Simulation summary

DFT (PBEsol) predicts that Lu<sub>4</sub>FeCo<sub>3</sub>C<sub>4</sub> (P-4m2, #115) has a shear elastic modulus of 74 GPa and a Young's modulus of 191 GPa.
r²SCAN+U predicts that GaAlV<sub>4</sub>O<sub>8</sub> (I-4m2, #119) has a shear elastic modulus of 87 GPa and a Young's modulus of 229 GPa.
r²SCAN+rVV10 predicts that Pb<sub>5</sub>Ti<sub>6</sub>SnO<sub>18</sub> (Pmm2, #25) has a shear elastic modulus of 48 GPa and a Young's modulus of 121 GPa.
r2SCAN meta-GGA predicts that NiTi<sub>2</sub>S<sub>4</sub> (C2/m, #12) has a shear elastic modulus of 57 GPa and a Young's modulus of 138 GPa.
r2SCAN meta-GGA gives LiSrP (P6<sub>3</sub>/mmc, #194) a shear elastic modulus of 40 GPa and a Young's modulus of 93 GPa.
r2SCAN meta-GGA gives Mn3MoO6 (R-3) a shear elastic modulus of 50 GPa and a Young's modulus of 134 GPa.
r2SCAN meta-GGA gives yttrium sesquioxide (I-42d, #122) a shear elastic modulus of 58 GPa and a Young's modulus of 152 GPa. In the lab, Y2O3 (Ia-3) shows a shear modulus of 67 GPa. In the lab, Y2O3 (bixbyite, Ia-3) shows a Young's modulus of 175 GPa.
r2SCAN meta-GGA predicts that Ba2Ni2O5 (I41/amd) has a shear elastic modulus of 42 GPa and a Young's modulus of 109 GPa.
r2SCAN meta-GGA predicts that Ca2Fe3IrGe4 (P1) has a shear elastic modulus of 53 GPa and a Young's modulus of 134 GPa.
r²SCAN+rVV10 gives ditantalum pentoxide (I4<sub>1</sub>/amd, #141) a shear elastic modulus of 59 GPa and a Young's modulus of 164 GPa. Experiment gives Ta2O5 (phase not stated) a shear modulus of 58 GPa (effective C44 of textured sputtered film, surface acoustic waves) and a Young's modulus of 133 GPa (film, dual ion beam sputtered).
r²SCAN+U gives CuCdO<sub>2</sub> (I4/mcm, #140) a shear elastic modulus of 34 GPa and a Young's modulus of 93 GPa.
r2SCAN meta-GGA gives YNiZn4 (Cccm) a shear elastic modulus of 53 GPa and a Young's modulus of 136 GPa.